DFT results

According to r2SCAN on HSE06 geometries, Fe on Si's site in diamond cubic Si in Fd-3m (charge -1, spin 5/2, about Td symmetry, nucleus: Fe with 4 Si at 2.39 Å, part of the defect and with the most spin) (remark: transition-metal guests' couplings missed their lab check; the orbital term is left out, and may be large) has an isotropic ⁵⁷Fe hyperfine coupling constant A_iso of -1.22 MHz and an axial component T of the ⁵⁷Fe hyperfine tensor (A∥ = a_iso + 2T) of 0.00 MHz.
At the PBEsol on HSE06 geometries level, interstitial Fe in 4H-SiC in P63mc (4H polytype, charge +1, spin 3/2, about C3v symmetry, nucleus: Fe with 6 C at 2.08 to 2.37 Å and 6 Si at 2.15 to 2.48 Å, part of the defect and with the most spin) (remark: transition-metal guests' couplings missed their lab check; the orbital term is left out, and may be large) shows an isotropic ⁵⁷Fe hyperfine coupling constant A_iso of -12.5 MHz and an axial component T of the ⁵⁷Fe hyperfine tensor (A∥ = a_iso + 2T) of 3.33 MHz.